Compound & Space group & Method & Theoretical band gap E$_g$ [eV] \\
\hline
FrRaNbSe4 & P21/m & r2SCAN+rVV10 & 2.0 \\
monoclinic GePO₃F & P2₁/c & HSE06 & 5.4 \\
Na4Ac3PuS8 & R-3m & HSE06 & 2.8 \\
hexagonal La₃MnAlS₇ & P6₃ & HSE06 & 3.0 \\
BaAcNpN4 & I4mm & HSE06 & 1.6 \\
calcium gallium silicide (Ca$_3$Ga$_3$Si$_2$) & Cmcm, no. 63 & r2SCAN & 0.0 \\
KInGa2Cl8 & P-3m1 & HSE06 & 4.5 \\
MoZn$_2$Al intermetallic & P4/mmm, no. 123 & r2SCAN & 0.0 \\
FrPH$_2$ & Pmmn, no. 59 & HSE06 & 2.6 \\
barium bismuth zirconium oxide (Ba$_3$BiZr$_2$O$_9$) & P-3m1, no. 164 & r2SCAN & 0.0 \\
magnesium nickel aluminum oxide (Mg$_{14}$NiAlO$_{16}$) & P4/mmm, no. 123 & HSE06 & 1.8 \\
Ba$_2$IBrF$_2$ & P4mm, no. 99 & HSE06 & 5.4 \\
NbFe$_9$Al$_2$ intermetallic & P4/mmm, no. 123 & r2SCAN & 0.0 \\
KNi(SeO$_4$)$_2$ & P-1, no. 2 & HSE06 & 2.3 \\
strontium palladium copper antimonide (Sr$_2$Pd$_5$Cu$_2$Sb) & P4/mbm, no. 127 & r2SCAN & 0.0 \\
vanadomalayaite (CaVSiO$_5$) & - & HSE06 & 2.4 \\
potassium manganese uranium telluride (K$_2$MnU$_2$Te$_6$) & C2/m, no. 12 & HSE06 & 1.5 \\
ScTaC2 & R-3m & r2SCAN & 0.0 \\
cesium sodium mercury fluoride (CsNaHg$_2$F$_8$) & P-1, no. 2 & HSE06 & 2.3 \\
beta-lanthanum scandium borate & - & HSE06 & 6.4 \\
C$_{17}$H$_{15}$N$_2$O$_3$P & P-1, no. 2 & HSE06 & 4.3 \\
C13H16ClCuN3O3 & P-1 & r2SCAN+rVV10 & 1.6 \\
Cs3CaIn2Br9 & P-3m1 & r2SCAN+rVV10 & 0.0 \\
C$_{20}$H$_{30}$MnN$_{16}$O$_4$S$_2$ & P-1, no. 2 & r2SCAN+rVV10 & 1.2 \\
strontium nickel boride (SrNi$_4$B$_4$) & P4$_2$/n, no. 86 & r2SCAN & 0.0 \\
Rh2InGa & P4/mmm & r2SCAN & 0.0 \\
chromium tin oxide (CrSnO$_4$) & I-4m2, no. 119 & HSE06 & 0.0 \\
Sr$_2$BiSbO$_6$ & Pn-3, no. 201 & r2SCAN & 2.5 \\
BaZnBe$_2$(BO$_3$)$_2$F$_2$ & P-3, no. 147 & HSE06 & 7.3 \\
NH$_4$CsCl$_2$ & I4$_1$/amd, no. 141 & HSE06 & 5.8 \\
francium copper thorium sulfide (FrCuThS$_3$) & Cmcm, no. 63 & HSE06 & 2.9 \\
potassium sodium protactinium sulfide (KNaPa$_2$S$_5$) & I4/mcm, no. 140 & HSE06 & 0.8 \\